Computed values

Calculations on Ru_5 on hydroxylated m-HfO2(-111) (2.3 terminal and 2.3 bridging OH groups per nm²) with r2SCAN+rVV10 (remark: this method missed its lab check; reactions weren't searched for, so a lower one may exist) yield an energy of a form that breaks surface bonds, relative to the lowest intact form of -0.53 eV. With r2SCAN+rVV10, we obtain for Re_2 adsorbed on F-covered α-cristobalite SiO2(101) (4.9 F/nm²) (remark: this method missed its lab check; reactions weren't searched for, so a lower one may exist) an energy of a form that breaks surface bonds, relative to the lowest intact form of -1.68 eV.